With r2SCAN+rVV10, we obtain for one Y atom on free-standing monolayer h-BN with a six-atom hole (one ring) whose 6 rim atoms each carry one H (where the adatom comes to rest) (remark: this method missed its lab check) an atom-to-midplane distance of the sheet of 1.26 Å.
Calculations on Al incorporated on the Si sublattice in low quartz (silicon dioxide) (chemical potentials referenced to the elemental phases) with r2SCAN with HSE06 band edges (remark: not checked against measurements) yield a defect formation energy E^f for a mid-gap Fermi level of 0.64 eV and a lowest-formation-energy charge state at midgap of -1 e.
With transition-state theory on r2SCAN+rVV10, we obtain for trimethylamine adsorbed on bare TiN(100) (1.16 nm² cell) (remark: not checked against measurements) an Arrhenius activation energy of molecular desorption at 250 °C of 1.00 eV, a log10 of the pre-exponential factor for molecular desorption in s⁻¹ at 250 °C of 16.9, a 150 °C rate constant for desorption as the intact molecule, as log10(k/s⁻¹) of 5.0, a 250 °C rate constant for desorption as the intact molecule, as log10(k/s⁻¹) of 7.3, a 350 °C rate constant for desorption as the intact molecule, as log10(k/s⁻¹) of 8.8 and a 450 °C rate constant for desorption as the intact molecule, as log10(k/s⁻¹) of 9.9.
Calculations on an adlayer of CH3C on Ir(211) (1.09 nm² cell) with rev-vdW-DF2 yield a work function at a coverage of 8.2 per nm² of 3.41 eV, an adsorbate Bader charge, averaged over the adlayer, at 8.2 adsorbates/nm² of -0.27 e, a work function at a coverage of 9.1 per nm² of 3.30 eV, an adsorbate Bader charge, averaged over the adlayer, at 9.1 adsorbates/nm² of -0.27 e, a work function at a coverage of 11.0 per nm² of 3.00 eV and an adsorbate Bader charge, averaged over the adlayer, at 11.0 adsorbates/nm² of -0.27 e.
Calculations on the gas-phase reaction Ru(tmm)(CO)2 + C6H5OH → RuH(OC6H5)(tmm)(CO)2 (second reactant: a molecular model of a phenolic hydroxyl; surface modeled: an oxidised carbon mask, or a resist; tmm: trimethylenemethane) with PBE0-D3(BJ)//ωB97X-D3(BJ) (remark: not checked against measurements) yield a 298 K activation enthalpy for the triplet channel measured from the separated-reactant asymptote of 218.0 kJ/mol.
With HSE06 ΔSCF on r2SCAN+rVV10 geometries, we obtain for a surface Si atom (bonded to H and 3 Si; 0.3 Å below the adsorbate-free surface's top heavy atom) beside reacted H2S (split into SH (on Si) and H (on Si)) on clean (100) surface of silicon with p(2×2) ordering of buckled dimers (coverage = 0.85/nm2) (remark: its lab check passed, but had no case like this; other products may be lower) a BE(Si 2p3/2) relative to E_vac of the surface prior to adsorption (single-line experimental calibration) of 104.69 eV and a Si 2p3/2 CLS relative to the substrate component of 0.39 eV.
Calculations on the vacancy-mediated Al self-diffusion jump in Al3V (vanadium trialuminide) [I4/mmm] (Al(4d) → equivalent Al(4d) in the Al3Ti-type (D0_22) structure, d = 2.65 Å, jump vector (-0.5, 0.5, 0) in units of a, b, c) with LAK + a wind-force scattering model (remark: the same calculation in r2SCAN missed its lab check; the scattering model may not suit this case; may be far off, as the crystal has few carriers; its sign is often wrong in transition metals) yield an electron-wind coefficient K = Z*_wind ρ for current along the jump (negative for a push along the electron flow) of -178 μΩ·cm.
Calculations on polar orthorhombic (Pca21) ZrO2 with Gd on 18.8% of the cation sites and compensating vacancies on 4.69% of the O sites (stress-free, one quasi-random Zr26Gd6O61 cell, single domain, axis 1 the long one and 3 along the polarization as counted from fluorite) with hybrid DFT (HSE06) (remark: not checked against measurements; the polar phase is strongly distorted; a more distorted form of the stress-free polar phase is lower; linear only in small strains) yield a C11 of 292 GPa, a C22 of 369 GPa, a C33 of 367 GPa, a C23 of 127 GPa, a C13 of 89 GPa and a C12 of 118 GPa.
With DD-PBE0 on HSE06 geometries, we obtain for a N interstitial in β-gallium(III) oxide (charge 0, spin 1/2, about C1 symmetry, nucleus: Ga with 3 O at 1.82 to 1.84 Å and 1 N at 1.89 Å, 1.89 Å from the atom with the most spin) (remark: the isotropic part lacks core polarization) a ⁶⁹Ga isotropic hyperfine coupling of -72.5 MHz and a b(⁶⁹Ga) (axial hf term, A∥ = a + 2b) of 5.23 MHz.
Calculations on a Ru interstitial in YAG (yttrium aluminum garnet) with DD-RSH-CAM (remark: a lower state may be missing; less sure for a partly filled d or f shell; a charge may not be stable; an unsure finite-size correction; the carriers may be the host's own; the host's gap may be too wide; this method missed its lab check) yield a trap level Et − Ev (6+/5+) of 0.27 eV and a trap depth Ec − Et (6+/5+) of 7.81 eV.
Calculations on the CH3C(C)CCH3* + O* → CH3C(C)CCH2* + OH* step on the (0001) surface of Ru with harmonic transition-state theory on r2SCAN+rVV10//rev-vdW-DF2 (remark: the same calculation in rev-vdW-DF2 missed its lab check on barriers) yield a log10 of the forward rate coefficient in s⁻¹ per surface site at 200 °C, for unit coverages of the reactants of -1.3, a log10 of the forward rate coefficient in s⁻¹ per surface site at 300 °C, for unit coverages of the reactants of 1.1, a log10 of the forward rate coefficient in s⁻¹ per surface site at 400 °C, for unit coverages of the reactants of 2.9 and a log10 of the site-normalized backward rate constant in s⁻¹ at unit coverages, 300 °C of 4.9.
Calculations on a Ga atom (neighbours O at 1.81, 1.84, 1.87 and 1.91 Å; nearest metal Ga at 2.77 Å; 3.61 Å from the defect) at an O vacancy (charge +1; the missing O was bonded to 3 Ga; nearest metals Ga at 1.9 Å, Ga at 1.9 Å, Ga at 2.1 Å, Ga at 3.5 Å and Ga at 3.6 Å) in amorphous phase of In-Ga-Zn-O with 1:3:2 cation stoichiometry with LAK on r2SCAN geometries (remark: not checked against measurements; a learned potential made the glass; the isotropic part lacks core polarization; this form is never the stable one in HSE06) yield a ⁶⁹Ga Fermi-contact hyperfine constant of 103 MHz, a ⁶⁹Ga principal hyperfine coupling (smallest in magnitude) of 98.0 MHz, a principal ⁶⁹Ga hyperfine coupling constant of intermediate magnitude of 99.0 MHz and a ⁶⁹Ga hyperfine tensor eigenvalue of greatest magnitude of 113 MHz.
Calculations on adsorbed (CH3)3CN on the Si-terminated (112) surface of tetragonal WSi2 (periodic surface cell of 1.66 square nanometres) with optB88-vdW//rev-vdW-DF2 (remark: not checked against measurements; lies above a mixture of thinner and denser layers in rev-vdW-DF2) yield a Ē_f per adsorbate (θ = 3.0 nm⁻², zero of energy: CH4(g), NH3(g), H2(g)) of 1.96 eV.
Calculations on Al-terminated θ-CuAl2(101) with a flat, clean surface (cut with its top layer 0.34 Å above the next (Cu) layer, primitive surface cell) with PBEsol + Boltzmann transport (remark: the same calculation in r2SCAN missed its lab check on pure metals) yield a fraction of drift momentum lost in surface scattering, 1 - p (0 if specular) of 0.959, a surface-scattering contribution to the resistivity–thickness product per surface, thick-film limit, averaged over current directions of 13.93 μΩ cm nm, a resistivity size-effect coefficient per surface, Δρ × t, thick-film limit, transport along [010] of 14.37 μΩ cm nm, a resistivity size-effect coefficient per surface, Δρ × t, thick-film limit, transport along [10-1] of 13.50 μΩ cm nm, a 1 - p, unrelaxed (0 for a specular surface) of 0.983 and a thickness-normalised excess resistivity Δρ·d for one surface of a thick film, 100% diffuse scattering of 14.53 μΩ cm nm.
With RPBE + defect scattering theory, we obtain for Sn on Ti's site in TiSi2 [Fddd] (with a the shortest axis and c the longest) (remark: not checked against measurements) an isotropic average of the dilute-limit defect resistivity per at.% of 36.0 μΩ cm per at.%.
Calculations on the reaction MoO2(acac)2* → MoO2(CH3C(O)CC(CH3)O)(acac)* + H* on Mo(110) precovered with 9.1 H per nm² (1.75 nm² cell, acac: acetylacetonate) with harmonic transition-state theory on r2SCAN+rVV10//rev-vdW-DF2 (remark: the same calculation in rev-vdW-DF2 missed its lab check on clean surfaces' barriers; may be too fast, as any rise to the separated fragments isn't counted) yield a log10(kf/s⁻¹) at 200 °C of 8.3, a log10(kf/s⁻¹) at 300 °C of 9.1, a log10(kf/s⁻¹) at 400 °C of 9.7 and a common logarithm of the reaction probability per surface collision from the gas phase at 300 °C, layer blocking not included of 0.0.
With rev-vdW-DF2, we obtain for the reaction AlHF2* → AlHF* + F* on Al/Ir-terminated IrAl(110) (remark: this method puts whole depositions too far uphill; a bond is so stretched that an adsorbate may be little more than its pieces) a ΔE of reaction with adsorbates at infinite separation of 1.02 eV.
Calculations on rutile TiO2 codoped with 2 Al_Ti and 2 Cl_O per 8 f.u. (lowest-energy arrangement identified, zero stress, space group Cm (No. 8), axes of the ideal rutile cell with a ≤ b) with DFT (LDA) (remark: the same calculation in r2SCAN+rVV10 missed its lab check; the cell is polar, so this may be a frozen ferroelectric's response; undoped rutile TiO2 comes out much too soft) yield a soft-mode frequency along the a axis of 98 cm⁻¹, a frequency of the soft mode polarized along b of 98 cm⁻¹, a frequency of the c-polarised soft phonon of 167 cm⁻¹, an a-axis soft-mode contribution normalized to the a-axis ionic dielectric constant of 0.13, a fraction of the b-axis ionic permittivity due to the soft mode of 0.13 and a soft-mode dielectric strength normalised to the sum over all polar phonons (E ∥ c) of 0.20.
Calculations on AlHBr2 adsorbed on Al-terminated γ-TiAl(110) with rev-vdW-DF2 yield an adsorption-induced change in zero-point energy of 0.03 eV, a total net Bader charge summed over the adsorbate atoms of -1.30 e, a work function change upon adsorption at one adsorbate per 1.37 nm² of 0.37 eV and a top harmonic vibrational frequency of the adsorbed species of 1276 cm⁻¹.
Calculations on Ir2Si [Pnma] with rev-vdW-DF2 yield a formation enthalpy of -0.44 eV atom⁻¹.
Calculations on gaseous nPr (name: propyl radical) with B2GP-PLYP-D3(BJ)//ωB97X-D3(BJ) (remark: the ion is at best metastable) yield an adiabatic electron affinity of -0.14 eV.
Calculations on the reaction Li* + NH3(g) → Li(NH3)* at a top Li atom (originally bonded to 5 F) on LiF(100) (1.18 nm² cell) with rev-vdW-DF2//r2SCAN+rVV10 (remark: not checked against measurements) yield a ΔE_uptake of the ligand of -0.32 eV.
Calculations on the reaction O-HfBr3* + H2O → O-HfBr2(OH)* + HBr (co-reactant's ligand exchange; following O-H* + HfBr4 → O-HfBr3* + HBr; the grafted Hf is bonded to two O and one OH of the surface) on hydroxylated m-HfO2(-111) with 2.3 terminal and 2.3 bridging OH groups per nm² (1.31 nm² simulation cell) with rev-vdW-DF2//r2SCAN+rVV10 (remark: not checked against measurements) yield an E_ads of the unreacted molecule (negative = bound) of -1.55 eV.
With ωB97M-V//ωB97X-D3(BJ), we obtain for OH⁻ formation from TiF2(OH)2 by gas-phase DEA with loss of neutral TiF2(OH) (remark: not checked against measurements) a thermochemical threshold Eth(0 K) of 2.69 eV.